First-principles data

| crystal | space group | method | hole mass (harmonic mean over directions) [m_e] |
|---|---|---|---|
| ordered SnS1.25Se0.75 | P3m1 | DFT-LDA | 0.728 |